formula & symmetry & method & magnetic moment per atom [μB/atom] \\
\hline
ordered Mg0.5Zn0.5BeTe2 & I-4 & r2SCAN & 0.0 \\